Simulation summary

Crystal	Space group	System	Theory	Remark	Result	lab value
Hg4STe3	P-4m2	-	PBE	-	cell volume per atom 34.2 Å3/atom	-
tellurium-I	-	at a pressure of 3 GPa	PBE+D3(BJ)	-	lowest ω_opt(Γ) (< 0 if imaginary) 78.60 cm⁻¹	-
tetragonal LaAgTa2O7	I-4m2, tetragonal	uniaxial strain ε = +2% along [110]	PBE	-	cell volume per atom 15.2 Å3/atom	-
antifluorite magnesium stannide	-	-	PBEsol	-	lattice constant a 6.742 Å; mass density 3.627 g/cm³; mean NN distance 2.919 Å	a = 6.75 Å (antifluorite), density = 3.592 g/cm³
orthorhombic Y2NBr3	Ibam, orthorhombic	at a pressure of 4.5 GPa	r2SCAN	-	cell volume per atom 22.7 Å3/atom	-
monoclinic Pt2NiCd	C2/m, monoclinic	-	PBE	-	electronic density of states near the Fermi level (within about 0.2 eV) 1.075 states/eV per atom; ⟨vF⟩ 3.027 10⁵ m/s	-
hexagonal niobium nitride (NbN)	P63mc, hexagonal	-	PET-OMat-S (machine-learned potential)	-	energy difference ΔE with respect to the P63/mmc phase 196.5 meV per atom	-
cubic Sr2TiMnO6	Fm-3m, cubic	+1.2% (001) biaxial strain	MACE-MPA-0 (machine-learned potential)	-	strain energy per atom 2.811 meV per atom; mean in-plane normal stress in the tension-positive convention 3.110 GPa	-
α-VSO5	P4/n, tetragonal	(100)-layered antiferromagnetic order	r2SCAN+rVV10	-	net spin moment 0.00 μB/atom	-
orthorhombic MnCoTe2	Pmma, orthorhombic	(001)-plane biaxial strain: -3%, cell clamped out of plane	PBEsol	doubtful	strain energy per atom 19.19 meV per atom	-
BaSrZr2O6	P4/mmm	-	MACE-MPA-0 (machine-learned potential)	-	cell volume per atom 15.1 Å3/atom	-
cubic Ca2NiMoO6	Fm-3m, cubic	-	LAK	-	largest atomic spin magnetic moment 1.691 μB	-